[LAK with a full core hole on r²SCAN geometries] InGaZnO4 in a low-density amorphous state at 5.24 g/cm³, O atom (of a hydroxyl; neighbours Zn at 1.97 Å (which has 4 O), In at 2.12 Å (4 O), In at 2.49 Å (6 O); H at 0.975 Å; 0.97 Å from the defect) at interstitial H (charge +1; as a hydroxyl; nearest metals Zn at 2.4 Å, In at 2.6 Å, In at 2.9 Å, In at 3.1 Å and Ga at 3.2 Å) (remark: such values missed their lab check; a learned potential made the glass): chemical shift of the O K absorption edge onset vs. the same atom with the defect absent = 2.81 eV, defect-induced shift of the same atom's O K-edge absorption centroid = 0.72 eV